DFT results

Ba2CuCd4Al3 in P-4m2, No. 115 was studied in PBEsol+D3(BJ) (remark: doubtful: it includes the strain energy of another functional's geometry), where its ΔE_f equals -0.11 eV/atom.
Within LDA, Sn3SSeTe in Cm, No. 8 (remark: doubtful: it includes the strain energy of another functional's geometry) is found to have a ΔE_f of -0.40 eV/atom.
Ba5Sb2OSe in P4/mmm was studied in r2SCAN+D4 (remark: doubtful: it includes the strain energy of another functional's geometry), where its ΔE_f equals -1.89 eV/atom.
Within vdW-DF2, Ga2ScAlO6 in C2/m, No. 12 is found to have a ΔE_f of -2.67 eV/atom.